crystal  symmetry  case  method  remark  result
β-N4Si3  -  Au(i), 1E20 defects/cc, defect charge +1, free-carrier scattering off  PBEsol (partly with r2SCAN force constants) + T-matrix and Boltzmann transport  the same calculation in r2SCAN missed its lab check on dopants that give free carriers; the defect's scattering is probably a little low; this method makes the pure crystal's conductivity far too high  mean phonon-defect scattering rate (2 THz) 21 ns⁻¹; mean phonon-defect scattering rate (3 THz) 390 ns⁻¹; mean phonon-defect scattering rate (4 THz) 24 ns⁻¹; mean phonon-defect scattering rate (6 THz) 30 ns⁻¹; mean phonon-defect scattering rate (8 THz) 25 ns⁻¹; mean phonon-defect scattering rate (12 THz) 33 ns⁻¹
bare Al(111)  -  surface Al atom (bonded to 8 Al, and to O of the adsorbate; level with the adsorbate-free surface's top heavy atom; one of 2 alike) beside reacted dicobalt hexacarbonyl tert-butylacetylene (rearranged), coverage 0.91 per nm²  RPBE ΔSCF on r2SCAN+rVV10 geometries  its lab check passed, but had no case like this; other products may be lower  core-level Al 2p3/2 binding energy (from the Fermi level, calibrated to one measured line) 73.11 eV; core-level Al 2p3/2 binding-energy shift (relative to the substrate's own line) 0.46 eV
CHOH adsorbate on Ir(211) precovered with acetylacetonate (acac) at an areal density of 1.6 nm⁻²  -  1.82 nm² cell, acac: acetylacetonate  optB88-vdW//rev-vdW-DF2  the same calculation in rev-vdW-DF2 missed its lab check on clean surfaces; the layer has a lower arrangement that the search missed; the search may have missed a lower arrangement of the layer  formation energy (against CH4(g), H2O(g) and H2(g)) 0.46 eV
perovskite-phase LaLuO3  -  (110) thin film at a biaxial misfit strain of +2%, Pnma symmetry  PBEsol  not checked against measurements  lowest zone-center optical phonon (20-atom cell, no LO-TO splitting) 78 cm-1; highest zone-center optical phonon (20-atom cell, no LO-TO splitting) 631 cm-1
bare, unpassivated (100) TiN  -  W atom (bonded to O and 4 Cl, and to N of the surface) of intact adsorbed WOCl4, adsorption density 0.86 nm⁻²  r2SCAN on r2SCAN+rVV10 geometries  -  Bader charge of W (ground state) 2.12 e; Bader charge of W (with the core hole, counting its charge) 1.70 e; adsorbate's gain of Bader electrons with the core hole (which overstates the charge transfer) 1.20
baddeleyite-type HfO2  -  Os(Hf), charge +1, spin 3/2, about C1 symmetry, nucleus: O with 1 Os at 1.95 Å and 2 Hf at 2.19 to 2.22 Å, 1.95 Å from the atom with the most spin  r2SCAN on HSE06 geometries  -  quadrupole coupling eQVzz/h of ¹⁷O -4.77 MHz; net spin on the atom (in its Voronoi cell) 0.185 electrons
alpha-quartz SiO2  P3221  B on Si's site next to interstitial Na, charge -1, spin 1/2, about C1 symmetry, nucleus: O with 2 Si at 1.60 to 1.75 Å and 1 Na at 2.23 Å, 1.75 Å from the atom with the most spin  r2SCAN on HSE06 geometries  this charge is never the stable one  quadrupole coupling eQVzz/h of ¹⁷O -4.51 MHz; net spin on the atom (in its Voronoi cell) 0.127 electrons
GaP  F-43m  In on Ga's site at the Ga core of the 30° Shockley partial, Burgers vector 1/6⟨112⟩, line along ⟨110⟩, glide plane (111), core structure: glide set, with its core atoms paired along the line, one defect per 15.4 Å of line  r²SCAN  -  distance from In to its nearest atom (at the core, charge 0) 2.52 Å; Löwdin charge of In (at the core, charge 0) 0.34 e; distance of its best site from the core's centre (charge 0) 3.1 Å; excess Voronoi volume of its best site in the clean core (charge 0) 5.1 %